Calculated properties

## Si2CGe (P3m1)
PBEsol results
lattice constant a: 3.439 Å
lattice constant c: 11.77 Å

## W2CSi (P-6m2), (11-20) surface, 7.4 Å film
PBE results
work function: 4.44 eV

## GeSi<sub>4</sub>C (P3m1, no. 156), (11-20) surface, 5.5 Å thick
PBE results
remark: doubtful: it includes the strain energy of another functional's geometry
surface energy: 0.99 J/m²

## rock-salt ZnO, Al replacing Zn, on 1 of 16 sublattice sites
MACE-MPA-0+D3(BJ) (machine-learned potential) results
substitution energy: -2.65 eV

## rock-salt MgSe, (110) surface, 5.8 Å thick
WC results
remark: doubtful: the gap is so narrow that the bands may be crossed or inverted
calculated smallest direct gap: 0.116 eV
measured: bulk MgSe (zinc blende, F-43m): band gap 4.05 eV (300 K)

## TiRhCl<sub>6</sub> (C2, no. 5), 2D sheet, thickness of 2 layers
MACE-MPA-0+D3(BJ) (machine-learned potential) results
cleavage energy: 0.31 J/m²

## Fe7Co (Im-3m), neutral Fe vacancy (next to 8 Fe), 32-atom cell
PBE results
density of states within about 0.4 eV of the Fermi level: 0.782 states/eV per atom
spin polarisation near the Fermi level: -7.32 %
net spin moment of the cell: 73.86 μB
largest spin moment on one atom: 2.683 μB

## W<sub>2</sub>Mo<sub>2</sub>S<sub>5</sub>Se<sub>3</sub> (P3m1, no. 156), Sb replacing Se (site 2 of 3), 16.7% Sb doping
r2SCAN+D3(BJ) results
remark: doubtful: the moment doesn't fit the electron count, so bands are partly filled on this k-mesh
calculated gap between filled and empty levels: 0.000 eV

## Th4O4Se3S (I4mm)
PBEsol results
electron effective mass: 0.46 electron masses

## YScO3 (R3)
RPBE results
volume: 14.2 Å³ per atom

## Ba<sub>2</sub>ZrSnO<sub>6</sub> (P4/mmm, no. 123), In replacing Zr, on 1 of 4 sublattice sites
PBE results
lattice constant a: 4.231 Å
lattice constant c: 8.416 Å
mean distance from the doped site to its 6 nearest neighbours: 2.177 Å
change in volume per atom: 0.796 %

## BaSrH<sub>3</sub>NO<sub>6</sub> (P-6, no. 174)
PBE+D3 results
electron effective mass: 3.11 electron masses

## InAl2P3 (P3m1)
PBE results
lattice constant a: 3.996 Å
lattice constant c: 9.806 Å
density: 3.204 g/cm³
mean distance to the nearest neighbour: 2.408 Å
shortest distance between two atoms: 2.369 Å

## hcp Ag (P63/mmc)
WC results
density of states within about 0.2 eV of the Fermi level: 0.288 states/eV per atom
mean Fermi velocity: 13.03 10⁵ m/s

## 3R-MoSSe, 2D sheet, thickness of 3 layers
r²SCAN results
electron effective mass: 0.55 electron masses

## CuCrS2 (R3m), Ni substituting for Cr, 1 in 7
PBE results
net spin moment of the cell: 19 μB
largest spin moment on one atom: 2.867 μB

## Hf6ZrSnO16 (Amm2)
LAK results
remark: doubtful: it includes the strain energy of another functional's geometry
energy of mixing from Hf3ZrO8 and Hf3SnO8 in the I-42m structure: 2.299 meV/atom

## Sc<sub>2</sub>AlN<sub>3</sub> (P-3m1, no. 164), (10-10) surface, 10.8 Å thick
LDA results
remark: doubtful: it includes the strain energy of another functional's geometry
surface energy: 3.34 J/m²

## MoSeTe (P3m1, no. 156), 2D sheet, thickness of 3 layers
rev-vdW-DF2 results
mean distance to the nearest neighbour: 2.610 Å
height between the outermost atoms: 17.07 Å
mean spacing of the layers: 6.786 Å

## Cd2HgTe3 (Pm)
PBEsol results
formation energy: -0.28 eV per atom

## B2 FeAl, (110) surface, 6.2 Å thick
MEAM (force field) results
surface energy: 1.66 J/m²

## Hf<sub>3</sub>SnSe<sub>8</sub> (P-3m1, no. 164), 2D sheet, layer number N = 1
LDA results
cleavage energy: 0.29 J/m²

## Co6Pd (C2/m), (100) surface, 3.9 Å film
PBEsol results
magnetic moment: 1.61 μB per atom

## WC-type NbN, (11-20) surface, 5.9 Å thick
LDA results
remark: doubtful: it includes the strain energy of another functional's geometry
surface energy: 3.28 J/m²

## GaAsP<sub>2</sub>Se<sub>6</sub> (R3, no. 146)
rVV10 results
lattice constant a: 6.741 Å
lattice constant c: 19.94 Å
density: 4.318 g/cm³
mean distance to the nearest neighbour: 2.389 Å
mean spacing of the layers: 6.648 Å

## Cd<sub>5</sub>S<sub>4</sub>Se (R3m, no. 160), (11-20) surface, 4.2 Å thick
PW91 results
electron affinity: 3.51 eV

## GaAs, (110) surface, 8.0 Å thick
HSEsol results
ionization energy: 5.42 eV
measured: ionisation energy 5.49 eV ((110) face, photothreshold)

## Cs<sub>6</sub>BiSb (P4/mmm, no. 123)
PET-OMAD-S+D3(BJ) (machine-learned potential) results
volume: 42.7 Å³ per atom

## CoNiGeSi (P2<sub>1</sub>, no. 4), (100) surface, 13.7 Å thick
PBE results
surface energy: 1.06 J/m²

## GeSi3O8 (C2), B substituting for Si (site 2 of 2), 1 in 6
PBEsol results
remark: doubtful
change in volume per atom: -5.420 %

## W<sub>3</sub>TeS<sub>5</sub>, 2D sheet
PBEsol results
remark: doubtful: the cell and its end members may not have kept one structure
energy of mixing from WTe2 and WS2 as such sheets: 10.37 meV/atom

## PbSnTe2 (R-3m)
LDA results
formation energy: -0.32 eV per atom